DFT results

[vdW-DF2] O atom adsorbed on the clean Rh(111) surface, adsorbate loading of 1.01 per nm²: minimum O-Rh distance between adsorbate O and surface Rh = 2.02 angstrom